{"compound": "Ti2S3Se", "space_group": "P3m1", "system": "neutral Se vacancy, 24-atom cell", "method": "PBE+D3(BJ)", "remark": "doubtful: the average over energy may be far from the value at the Fermi level itself, and can even change the other way", "density of states within about 0.4 eV of the Fermi energy [states/eV per atom]": 0.449}
{"compound": "fluorite-type CoSi2", "space_group": "Fm-3m", "system": "(111) surface, 9.2 Å film", "method": "r2SCAN", "surface energy [J m⁻²]": 1.73}
{"compound": "rock-salt OZn", "method": "PBE", "lattice parameter along the a axis [Å]": 4.330, "crystal density [g/cm3]": 6.658, "average nearest-neighbor distance ⟨d_NN⟩ [Å]": 2.165, "mean separation ⟨d⟩ between zinc and its 6 closest neighbors [Å]": 2.165, "measured": "a = 4.28 Å (rock salt, high-pressure allotrope), density = 6.91 g/cm³ (rock salt)"}
{"compound": "Hf2ZrS3Se3", "space_group": "Cm", "system": "sheet, 2 layers", "method": "vdW-DF-C09", "remark": "doubtful", "conduction band minimum below the vacuum level [eV]": 5.18}